First-principles data

We ran RPBE//r2SCAN+rVV10 on the removal of one surface atom as SiH(g) on Si(100)-(2×1), with one H on each dimer atom (1.18 nm² cell) (remark: not checked against measurements; an upper bound) and found that its removal energy (at the easiest site found, with any ligands taken from the surface) is 6.04 eV.

We ran r2SCAN ΔSCF on HSE06 geometries on a Ge atom (bonded to 1 H at 1.52 Å, 2 O at 1.76 to 1.77 Å and 1 Ge at 2.45 Å; 1.1 Å into the amorphous GeO2 from the interface) in a stack of GeO2 film on the Ge(001) substrate in model 2 (remark: atoms' shifts narrowly missed their lab check; one small model of the interface; includes this model's interface dipole) and found that its core-level Ge 2p binding-energy shift (relative to the mean line inside the Ge) is 0.86 eV.

When V_O in amorphous In-Ga-O (In:Ga = 1:2 at. ratio) (180-atom cell, configuration 2) is calculated with HSE06 + transition-state theory with r2SCAN prefactors (remark: a learned potential made the glass; not checked against measurements; corrected for the glass's own relaxation), the log10 of the defect's diffusivity in cm²/s (charge +2, at 100 °C) is -22.0, the log10 of the defect's diffusivity in cm²/s (charge +2, at 200 °C) is -17.7, the log10 of the defect's diffusivity in cm²/s (charge +2, at 300 °C) is -14.8 and the log10 of the defect's diffusivity in cm²/s (charge +2, at 400 °C) is -12.8.

When the pre-reactive complex for the oxidative addition reaction Ru(CO)3 + N2H4 → Ru(NH2)2(CO)3 in the gas phase (spin multiplicity 1) is calculated with ωB97X-D3(BJ), the entropy at 298 K and 1 bar relative to the separated reactants is -161.6 J/(mol K) and the total Hirshfeld charge on the first reactant's atoms is -0.23 e.

When one Al atom on free-standing pristine monolayer 1H-MoS2, at 6% biaxial tension (transition state for permeation through the layer) is calculated with r2SCAN+rVV10, the distance from the sheet's mid-plane is 0.91 Å, the Bader charge of Al is 2.26 e, the Hirshfeld moment of Al is 0.06 μB, the net spin moment is 1 μB, the shortest Al-S distance is 2.14 Å and the shortest Al-Mo distance is 2.52 Å.

When WCl5 adsorbed on a full inhibitor layer of bis(dimethylamino)dimethylsilane (bound by SiMe2(NMe2)2 + H* → SiC4H12N* + C2H7N; 1.8 per nm²) on amorphous Al2O3 with 7.2×10¹⁴ OH/cm² (1.11 nm² supercell, gas pressure 10 Pa) is calculated with transition-state theory on rev-vdW-DF2//r2SCAN+rVV10 (remark: not checked against measurements; it binds more strongly between the inhibitors; one patch of a glass that a learned potential made; rates may be too high at low temperature; the slab has a lower form; with estimated vibrations), the log10 of the equilibrium fractional coverage by the intact molecule, ignoring reactions (400 °C) is -9.4.

We ran dielectric-dependent range-separated hybrid r2SCAN on Ti on Zr's site in free-standing monolayer 1T-ZrS2 and found that its most stable charge with Fermi level in mid gap is 0.00 e, its highest stable charge is 2 e and its lowest stable charge is -1 e.

When the dissociation of adsorbed HCOOH into adsorbed COOH and H on Ni(111) is calculated with rev-vdW-DF2 (remark: this method missed its lab check), the activation barrier from the adsorbed reactant is 0.52 eV and the energy of the transition state relative to the gas-phase reactant is -0.15 eV.

We ran r2SCAN-D4//rev-vdW-DF2 on solid Fe(C7H16N3)2(tmeda) (C7H16N3 has SMILES CC(C)[N-]N=NC(C)(C)C) (molecular crystal, space group C2/c, 2 formula units per primitive cell) (remark: the same calculation in rev-vdW-DF2 missed its lab check on differences between like compounds) and found that its static sublimation energy (no vibrations) is 129.3 kJ/mol, its sublimation enthalpy at 298 K (estimated as the static energy minus 2RT) is 124.3 kJ/mol and its D4 dispersion part of the static sublimation energy is 88.9 kJ/mol.

When a surface Ge atom (bonded to H and 2 Ge, and to Br of the adsorbate; level with the adsorbate-free surface's top heavy atom) beside reacted Br2 (split into Br (on Ge) and Br (on Si)) on dimerized (100) surface of Si0.5Ge0.5 with (2×1) periodicity and one hydrogen atom adsorbed on each dimer atom (0.82 nm⁻² coverage) is calculated with r2SCAN on r2SCAN+rVV10 geometries (remark: one random arrangement of the alloy; other products may be lower), the Bader charge of Ge (ground state) is 0.65 e and the Bader charge of Ge (with the core hole, counting its charge) is 0.43 e.

We ran ωB97M-V//r2SCAN+rVV10 on the reaction Hf(CH3)* + F* + Al(CH3)3(g) → Hf(CH3)2* + AlF(CH3)2(g) at a top Hf atom (originally bonded to 5 F and 1 O) on amorphous HfO2 with 6.7×10¹⁴ F atoms/cm² (cell area 1.19 nm²) (remark: not checked against measurements; a state may be metastable; one patch of a glass that a learned potential made; the surface is metastable, as it has a lower form) and found that its reaction energy of the ligand's uptake is 0.57 eV.

We ran PBE0-D3(BJ)/SMD//B3LYP-D4 with 12 explicit outer waters on the aqueous equilibrium [Zr(C2H3O2)(OH)3(H2O)2] ⇌ [Zr(C2H3O2)(OH)4(H2O)]⁻ + H⁺ (ligand, in any protonation state: acetate) (remark: the same calculation in ωB97M-V/SMD missed its lab check; the method's mean absolute error on like measurements is 2.2 log units) and found that its pKa at 25 °C is 7.0.

When the gas-phase reaction GeH4 + H2O → GeH3(OH) + H2 is calculated with r2SCAN-D4//PBE0-D3(BJ) (remark: not checked against measurements), the reaction enthalpy at 298 K is -5.0 kJ/mol.

When an O atom (in OH; bonded to H, and to Si of the surface) of reacted HCOOH (split into OH (on Si) and CHO (on Co and Si)) on bare CoSi2(111) slab whose topmost trilayer is Si–Co–Si (0.91 nm⁻² coverage) is calculated with RPBE ΔSCF on r2SCAN+rVV10 geometries (remark: its lab check passed, but had no case like this; other products may be lower), the core-level O 1s binding energy (from the Fermi level, calibrated to one measured line) is 531.25 eV.

We ran r2SCAN on an O atom (neighbours Ga at 1.90 Å (which has 4 O), In at 2.09 Å (5 O), Ga at 2.15 Å (4 O), In at 2.48 Å (6 O); 2.28 Å from the defect) at an O vacancy (charge +1; the missing O was bonded to 2 In and 2 Ga; nearest metals Ga at 1.8 Å, Ga at 1.9 Å, In at 2.6 Å, In at 2.9 Å and Ga at 3.4 Å) in amorphous indium-gallium oxide (2:1 In:Ga) (remark: a learned potential made the glass; this form is never the stable one in HSE06) and found that its net s spin on the atom (in its PAW sphere) is 0.006 electrons and its net p spin on the atom (in its PAW sphere) is 0.057 electrons.

When Cu at the Σ3 (112)[1-10] symmetric tilt grain boundary in fcc Ir (substituting for Ir 0.5 Å from the boundary plane, one solute atom per 0.72 nm²) is calculated with r2SCAN (remark: this method missed its lab check), the segregation energy from a substitutional site in bulk Ir (negative if bound) is -0.05 eV.